DFT results

PET-OMat-S (machine-learned potential) run on monoclinic Rb2CaThSe4 (#10) finished: volume = 33.2 Å³/atom
r²SCAN+D3(BJ)-ATM run on tetragonal Sn2SiGeO8 (#119) finished: low-frequency dielectric constant = 14.0